Calculated properties

crystal; symmetry; case; functional; remark; result; expt.
GaAu2CoSc4; R-3m, no. 166; -; r2SCAN meta-GGA; -; average DOS within approximately ±0.2 eV of the Fermi level 0.609 states/eV per atom; -
Ta3MoW2C3; P3m1; -; BEEF-vdW; -; calculated VBM–CBM gap 0.00 eV; -
SnWSeS3; -; freestanding sheet, in the WReSeS3 lattice; r2SCAN meta-GGA; doubtful; vacuum work function 5.54 eV; -
NiCo3; P-6m2, no. 187; under 8 GPa pressure; DFT-LDA; -; "average DOS within approximately ±0.2 eV of the Fermi level 0.948 states/eV per atom; mean Fermi speed 3.086 10⁵ m/s; spin polarisation in the vicinity of the Fermi level -66.95 %; largest atomic spin magnetic moment 1.625 μB"; -
LiI; P63/mmc, no. 194; -; rev-vdW-DF2; -; "D_calc 4.226 g/cm³; average nearest-neighbor distance 2.974 angstrom; lattice parameter along the a axis 4.192 angstrom; c-axis lattice parameter 6.911 angstrom; average Li-site bond length (4 nearest neighbors) 2.974 angstrom"; "a = 4.48 Å (hexagonal); LiI (NaCl structure, Fm-3m): density 4.061 g/cm³ (298 K, X-ray density, X-ray diffraction)"
In2Au3PdCa2; P3m1, no. 156; biaxial ε∥ = -1%, (0001) plane; GGA-PBEsol; -; atomic volume 21.0 Å3/atom; -
Al4Pt2W; R-3m, no. 166; -; HSE06 hybrid DFT; -; average DOS within approximately ±0.4 eV of the Fermi level 0.480 states/eV per atom; -
η-Sn4Au; Ccce, no. 68; biaxial ε∥ = +2%, (001) plane; r2SCAN meta-GGA; -; "average DOS within approximately ±0.2 eV of the Fermi level 0.446 states/eV per atom; strain-induced change in total energy 5.796 meV atom⁻¹; mean in-plane normal stress in the tension-positive convention 1.605 GPa"; -
TaNb2MoS8; Pmm2; at 1 GPa; rev-vdW-DF2; -; atomic volume 18.6 Å3/atom; -
IrBiF6; R-3, no. 148; -; MACE-MPA-0 (machine-learned potential); without LO-TO splitting; ω_max(Γ) 544 cm⁻¹; -
In2PdRh; Pm-3m, no. 221; -; HSE06 hybrid DFT; -; average DOS within approximately ±0.4 eV of the Fermi level 0.401 states/eV per atom; -
HfGeO4; P-4m2; -; r2SCAN meta-GGA; -; average electron effective mass 0.29 mₑ; -
Fe5Pb; P4/mmm; no spin; GGA-PBEsol; -; calculated VBM–CBM gap 0.00 eV; -
ZnSn3Se4; R-3m, no. 166; -; PET-MAD-S 1.6 (machine-learned potential); -; "C11 59.63 GPa; C12 62.61 GPa; C13 44.05 GPa; C33 87.30 GPa; C44 21.16 GPa"; -
Pd2CeCaAs2; Pmma, no. 51; -; GGA-PBEsol; -; "largest atomic spin magnetic moment 0.153 μB; energy relative to the P-3m1 ordering 20.42 meV atom⁻¹"; -
C10H12N2; Cc, no. 9; -; DFT-LDA; -; calculated minimum direct energy gap 2.638 eV; -